First-principles data

We ran HSE06 on CuCd2GaSe4 (space group I-42m) (elements: Cd and Cu) and found that its minimum Cd/Cu site-exchange energy is 0.16 eV.